Simulation summary

DFT (PBE) gives Cs2LiGaHF5 in Cm an energy of mixing from Cs2LiGaF6 and Cs2LiGaH6 in the P-3m1 structure of -24.97 meV/atom.